monoclinic SrAg2TlF8 in P2/m was studied in HSE06, where its calculated band gap equals 0.23 eV.
AgInS2 in R-3m was studied in HSE06, where its calculated least direct gap equals 2.11 eV and its calculated band gap with spin-orbit coupling equals 1.94 eV. Experimentally, AgInS2 (chalcopyrite, I-42d) has a band gap of 1.9 eV and a band gap of 1.9 eV (direct, at unspecified low temperature, electroreflectance).
Within r²SCAN+rVV10, orthorhombic La5As4Te in Immm is found to have a permittivity at 633 nm (ε1) of 10 and a permittivity at 633 nm (ε2) of 7.9.
Within r2SCAN, monoclinic VCa2N3 in C2/c is found to have a nearest neighbours (V–N) of 1.74 Å and a nearest neighbours (Ca–N) of 2.42 Å.
LiInNb3Cl9 in P-1 was studied in r²SCAN shifted to the HSE06 gap, where its refractive index at 589 nm (at 4° from c) equals 2.09, its refractive index at 589 nm (at 43° from b) equals 2.13 and its refractive index at 589 nm (at 20° from a) equals 2.15.
Within r2SCAN, orthorhombic RuNiCoW in Pmmm is found to have a width of hyperbolic range of 0.00 eV and a mean interband ε2 from 800 to 2500 nm of 63.
Within r²SCAN+U, CuMgP4O12 in C2/c is found to have a mean Bader basin volume (Cu) of 8.8 Å³, a mean Bader basin volume (Mg) of 4.7 Å³, a mean Bader basin volume (P) of 2.8 Å³ and a mean Bader basin volume (O) of 15.4 Å³.
Within r2SCAN, orthorhombic Zn3Au2Ag in Cmmm is found to have an interband ε2 (0.5 eV) of 96, an interband ε2 (0.75 eV) of 29, an interband ε2 (1 eV) of 13, an interband ε2 (1.25 eV) of 7.0, an interband ε2 (1.5 eV) of 5.2 and an interband ε2 (2 eV) of 8.8.
Within r2SCAN, orthorhombic PtTbGe2 in Immm is found to have a colour CIELAB (L*) of 75, a colour CIELAB (a*) of 0.00, a colour CIELAB (b*) of 1 and a colour CIELAB (C*) of 1.
Within r2SCAN, VNi14Ga in P4/mmm is found to have a states at the Fermi level of 1.07 per eV per atom.
rhombohedral Zn2AgNi in R-3m was studied in r2SCAN, where its field gradient Vzz (Ni) equals 1.85 ×10²¹ V/m², its field gradient's asymmetry (Ni) equals 0.00, its quadrupole coupling size (Ni) equals 7.25 MHz, its highest NQR line (Ni) equals 3.62 MHz, its field gradient Vzz (Ag) equals 5.25 ×10²¹ V/m² and its field gradient's asymmetry (Ag) equals 0.00.
Within r2SCAN, Mn(IO3)2 in P21 is found to have an electron mass (at 3° from the normal to the bc plane) of 3.3 m_e and an electron mass (across that direction) of 1.5 m_e.
TaMn2Pd9 in P4/mmm was studied in r2SCAN, where its nearest neighbours (Mn–Pd) equals 2.72 Å, its nearest neighbours (Pd–Pd) equals 2.74 Å and its nearest neighbours (Ta–Pd) equals 2.74 Å.
Within r2SCAN, Sc2Zr2BiSb in I4mm is found to have a colour CIELAB (L*) of 70, a colour CIELAB (a*) of 7, a colour CIELAB (b*) of -1 and a colour CIELAB (C*) of 7.
Within r²SCAN+rVV10, triclinic C5H11O6P in P-1 is found to have an energy of formation of -0.71 eV/atom.
CsCl-type CaHg in Pm-3m was studied in r2SCAN, where its colour CIELAB (L*) equals 85, its colour CIELAB (a*) equals 5, its colour CIELAB (b*) equals 13 and its colour CIELAB (C*) equals 14.